Computed values

r2SCAN meta-GGA gives K3TlCr2O8 (P-3m1) a mean Bader basin volume (K) of 20.9 Å³, a mean Bader basin volume (Tl) of 27.9 Å³, a mean Bader basin volume (Cr) of 7.2 Å³ and a mean Bader basin volume (O) of 18.1 Å³.
r2SCAN+U gives Cu5SnO4(BO3)2 (P21/c, monoclinic) a mean Bader basin volume (Cu) of 9.6 Å³, a mean Bader basin volume (Sn) of 9.8 Å³, a mean Bader basin volume (B) of 1.6 Å³ and a mean Bader basin volume (O) of 12.4 Å³.
r2SCAN meta-GGA predicts that scandium monoselenide (ScSe) (P63/mmc, hexagonal) has a mean Bader basin volume (Sc) of 12.7 Å³ and a mean Bader basin volume (Se) of 28.7 Å³.
r2SCAN meta-GGA predicts that Zr2Fe (C2/m, monoclinic) has a mean Bader basin volume (Zr) of 18.6 Å³ and a mean Bader basin volume (Fe) of 20.5 Å³.
r2SCAN meta-GGA gives MgPdAuGa (F-43m, cubic) a mean Bader basin volume (Mg) of 5.3 Å³, a mean Bader basin volume (Pd) of 20.4 Å³, a mean Bader basin volume (Au) of 23.8 Å³ and a mean Bader basin volume (Ga) of 13.8 Å³.
r2SCAN meta-GGA predicts that Sc2Si3 (Fdd2, orthorhombic) has a mean Bader basin volume (Sc) of 11.2 Å³ and a mean Bader basin volume (Si) of 20.1 Å³.
r2SCAN meta-GGA gives Mg2Cu4Al3 (Cmce, orthorhombic) a mean Bader basin volume (Mg) of 6.3 Å³, a mean Bader basin volume (Cu) of 22.2 Å³ and a mean Bader basin volume (Al) of 11.3 Å³.
r2SCAN meta-GGA predicts that Rh2ZrGe (Cmcm) has a mean Bader basin volume (Rh) of 18.4 Å³, a mean Bader basin volume (Zr) of 13.2 Å³ and a mean Bader basin volume (Ge) of 14.1 Å³.
r2SCAN meta-GGA gives Sr3GaAl3 (C2/m, monoclinic) a mean Bader basin volume (Sr) of 22.7 Å³, a mean Bader basin volume (Ga) of 34.0 Å³ and a mean Bader basin volume (Al) of 34.4 Å³.
r2SCAN meta-GGA predicts that Zn3Ga3Al (P63/m, hexagonal) has a mean Bader basin volume (Zn) of 15.3 Å³, a mean Bader basin volume (Ga) of 17.8 Å³ and a mean Bader basin volume (Al) of 13.7 Å³.
r2SCAN meta-GGA predicts that Y6UO12 (R-3, rhombohedral) has a mean Bader basin volume (Y) of 12.6 Å³, a mean Bader basin volume (U) of 14.4 Å³ and a mean Bader basin volume (O) of 14.8 Å³.
r2SCAN meta-GGA gives KAgGaF6 (C2, monoclinic) a mean Bader basin volume (K) of 20.6 Å³, a mean Bader basin volume (Ag) of 16.2 Å³, a mean Bader basin volume (Ga) of 6.5 Å³ and a mean Bader basin volume (F) of 16.1 Å³.
r2SCAN+rVV10 gives Cs4PaO4 (C2/m) a mean Bader basin volume (Cs) of 48.6 Å³, a mean Bader basin volume (Pa) of 16.8 Å³ and a mean Bader basin volume (O) of 16.5 Å³.
r2SCAN+rVV10 gives beryllium selenide (BeSe) (P-3m1, trigonal) a mean Bader basin volume (Be) of 2.2 Å³ and a mean Bader basin volume (Se) of 34.6 Å³.
r2SCAN meta-GGA gives Sc6FeRu5 (Immm, orthorhombic) a mean Bader basin volume (Sc) of 10.2 Å³, a mean Bader basin volume (Fe) of 19.0 Å³ and a mean Bader basin volume (Ru) of 23.4 Å³.
r2SCAN+U gives Na2TiV2O6 (C2/m, monoclinic) a mean Bader basin volume (Na) of 8.1 Å³, a mean Bader basin volume (Ti) of 6.8 Å³, a mean Bader basin volume (V) of 7.9 Å³ and a mean Bader basin volume (O) of 14.4 Å³.
r2SCAN+rVV10 gives C19H15FeNO3 (P-1, triclinic) a mean Bader basin volume (N) of 7.0 Å³, a mean Bader basin volume (H) of 6.1 Å³, a mean Bader basin volume (Fe) of 10.3 Å³, a mean Bader basin volume (C) of 10.3 Å³ and a mean Bader basin volume (O) of 16.9 Å³.
r2SCAN+U predicts that lutetium manganite (LuMnO3) (Pnma, orthorhombic) has a mean Bader basin volume (Lu) of 11.5 Å³, a mean Bader basin volume (Mn) of 7.7 Å³ and a mean Bader basin volume (O) of 12.0 Å³.
r2SCAN meta-GGA predicts that Cs2LiAg3F12 (R-3, rhombohedral) has a mean Bader basin volume (Cs) of 35.8 Å³, a mean Bader basin volume (Li) of 3.0 Å³, a mean Bader basin volume (Ag) of 14.0 Å³ and a mean Bader basin volume (F) of 15.1 Å³.
r2SCAN+U gives TlBaMoF6 (P-31c, trigonal) a mean Bader basin volume (Tl) of 30.1 Å³, a mean Bader basin volume (Ba) of 26.5 Å³, a mean Bader basin volume (Mo) of 13.2 Å³ and a mean Bader basin volume (F) of 15.4 Å³.
r2SCAN meta-GGA predicts that Ca3Hf2TiAs6 (C2/m) has a mean Bader basin volume (Ca) of 13.6 Å³, a mean Bader basin volume (Hf) of 14.2 Å³, a mean Bader basin volume (Ti) of 10.9 Å³ and a mean Bader basin volume (As) of 31.2 Å³.
r2SCAN meta-GGA gives YPdSn (P-62m) a mean Bader basin volume (Y) of 15.8 Å³, a mean Bader basin volume (Pd) of 24.4 Å³ and a mean Bader basin volume (Sn) of 25.0 Å³.
r2SCAN meta-GGA predicts that FePdAu2 (P4/mmm, tetragonal) has a mean Bader basin volume (Fe) of 10.9 Å³, a mean Bader basin volume (Pd) of 15.3 Å³ and a mean Bader basin volume (Au) of 18.1 Å³.
r2SCAN meta-GGA predicts that Ca2PdCu4Ga3 (P-4m2, tetragonal) has a mean Bader basin volume (Ca) of 13.7 Å³, a mean Bader basin volume (Pd) of 21.3 Å³, a mean Bader basin volume (Cu) of 17.1 Å³ and a mean Bader basin volume (Ga) of 18.7 Å³.